First-principles data

| Compound | System | Functional | Remark | Result |
|---|---|---|---|---|
| MgAl2O4 spinel | Ti_Al center | r2SCAN | - | Bader charge of the Ti atom (defect charge +1) 2.37 e; Bader charge of the Ti atom (defect charge 0) 2.00 e; Bader charge of the Ti atom (defect charge -1) 1.52 e |
| clean (110) facet of rutile-structured TiO2 | top Ti atom (originally bonded to 5 O) carrying 2 SCH3 (the surface has 2 H on its O atoms), 1.15 nm² cell | r2SCAN+rVV10 | a state may be metastable; sensitive to the slab's thickness | Bader charge of the Ti atom 2.19 e; total Bader charge of the ligands -0.82 e; outward displacement of the Ti atom 0.59 Å; length of the Ti atom's shortest bond to the surface 1.97 Å; number of the Ti atom's remaining bonds to the surface 5 |